DFT results

Formula & Space group & Case & Functional & Remark & Calculated band gap E$_g$ [eV] \\
\hline
LiLu$_4$AlSe$_8$ & F$\bar{4}$3m, no. 216 & +2.4% biaxial strain parallel to (110) & HSE06@PBE & - & 1.3 \\
GaAl2B2As5 & Imm2 & -3% uniaxial strain along [100] & DFT-HSE06 & - & 1.0 \\
CaLaTi$_2$O$_6$ & Fm$\bar{3}$m, no. 225 & - & DFT-PBE & - & 0.0 \\
ZnIn$_6$SnN$_8$ & P3m1, no. 156 & - & mBJ & - & 0.4 \\
In$_3$GaN$_4$ & C2/m, no. 12 & +1.6% biaxial strain parallel to (001) & LDA (VWN) & doubtful: the gap is so narrow that the bands may be crossed or inverted & 0.1 \\
WPtSe$_4$ & P3m1, no. 156 & keeping the WSnSe$_4$ lattice & rVV10 & - & 0.0 \\
Ag2TaSbO6 & R-3 & - & PW91 & - & 1.6 \\
TaSbO5 & Cmmm & - & HSE06@PBE & - & 1.9 \\
MnS & R$\bar{3}$m, no. 166 & -1.6% biaxial strain parallel to (0001) & DFT-PBEsol & - & 0.2 \\
Sr$_2$ZrSnO$_6$ & Amm2, no. 38 & - & PBE0 & - & 5.1 \\
AlB$_2$N$_3$ & P3m1, no. 156 & P = 4 GPa & MS2 & - & 0.0 \\
Nb$_4$AlSiC$_2$ & Pm, no. 6 & P = 20 GPa & AM05 & - & 0.0 \\